First-principles data

compound; symmetry; case; method; remark; me* [m_e]; lab value
WMoSe2Te2; P-6m2; -; rev-vdW-DF2; doubtful; 0.47; -
marcasite FeS2; Pnnm; +2% biaxial strain in the (001) plane; DFT (PBEsol); -; 1.48; -
lithium hafnium oxide (Li₈HfO₆); R-3, no. 148; uniaxial strain ε = +1% along [0001]; DFT (PBE); -; 1.56; -
lutetium indium gallium oxide (LuInGa₂O₆); R3, no. 146; -; LDA (VWN); -; 0.25; -
rubidium nickel sulfide (Rb₂Ni₃S₄); Fmmm, no. 69; uniaxial strain ε = -1.5% along [010]; LAK; -; 1.06; -
yttrium gallium nitride (YGa₂N₃); Cm, no. 8; -; DFT (r2SCAN); -; 0.18; -
TiHfSrBaO₆; F-43m, no. 216; -; DFT-LDA; -; 0.56; -
PbMgSSe; R3m, no. 160; -; DFT (PBE); -; 0.29; -
CdZnS2; Ima2; -4.5% biaxial strain in the (100) plane; DFT (r2SCAN); -; 0.18; -
10H-silicon carbide; P3m1, no. 156; uniaxial strain ε = +1.2% along [1-100]; DFT (PBE); -; 0.49; unstrained SiC (phase not stated): electron mass 0.6 m_e (mean value)
Al8P4Sb3As; R3m; -1.5% biaxial strain in the (0001) plane; DFT (PBEsol); -; 0.31; -
potassium tantalum niobium oxide (K₂TaNbO₆); P4/mmm, no. 123; sheared by +4.5% between the [110] and [001] axes; WC; doubtful; 0.40; -
hafnium zirconium tin selenide (HfZr₂SnSe₈); I-4, no. 82; -; DFT (PBE); -; 0.57; -
B₅P₃As₂; R3m, no. 160; (0001) biaxial strain, ε∥ = +3%, ε⊥ = 0; DFT-LDA; -; 0.34; -
Sn2Ge2Se5S3; -; sheet, -1.2% biaxial strain in its plane; GLLB-SC; -; 0.37; -
HfZnO3; R32; +1.5% uniaxial strain along [0001]; DFT (PBEsol); -; 0.36; -
tantala; Pmm2, no. 25; uniaxial strain ∥ [010]: +3%, transverse dimensions constant; optB88-vdW; -; 0.57; -
B₅P₂As₂Sb; I-4m2, no. 119; -; SCAN; -; 0.33; -
GeSi9; R3m; -; GFN1-xTB (tight binding); -; 0.36; -
GeSi₂; I-4m2, no. 119; uniaxial strain ε = +1% along [001]; GFN1-xTB (tight binding); -; 0.33; -
B2NP; P3m1; -; DFT (PBE); -; 0.42; -
Ge3SiO8; Cmmm; +0.5% biaxial strain in the (001) plane; DFT (r2SCAN); -; 0.31; -
magnesium cadmium mercury sulfide (MgCd₂Hg₃S₆); P3m1, no. 156; -; DFT (PBEsol); -; 0.06; -
bismuth(III) oxide; Fd-3m, no. 227; -; rev-vdW-DF2; -; 0.59; -
SnSiO₄; Cmmm, no. 65; ε_biax = -1% in the (001) plane; PBEsol+D3(BJ); -; 0.28; -
lithium bismuth iodide (LiBiI₄); Imma, no. 74; ε_biax = +0.5% in the (001) plane; DFT (PBE); -; 0.40; -
hexagonal GaInO₃; P6₃/mmc, no. 194; (0001) biaxial strain, ε∥ = +2%, ε⊥ = 0; DFT (PBE); -; 0.18; -
FeOCl-type zirconium nitride bromide; -; ε_biax = +1.6% in the (001) plane; PBE+D3(BJ); doubtful; 0.44; -
Li2TaPO6; R-3; -; DFT (PBE); -; 1.16; -
sodium manganese fluoride (Na₂MnF₄); I4/mmm, no. 139; -; DFT-LDA; -; 0.56; -
Sn₃SSe₅; P3m1, no. 156; -; PBE+D3(BJ); -; 0.28; -
scandium indium nitride (Sc₆InN₇); R-3m, no. 166; uniaxial strain ε = +1.5% along [11-20]; DFT (PBE); doubtful: the gap is so narrow that the bands may be inverted; 0.35; -